DFT results

| crystal | symmetry | case | theory | nucleus-to-nucleus film thickness excluding hydrogen atoms [Å] | minimum interatomic distance excluding H atoms [Å] |
|---|---|---|---|---|---|
| Si | C2/m | (001) surface, 4.7 Å film, hydrogen-capped | DFT-PBEsol | 4.324 | 2.331 |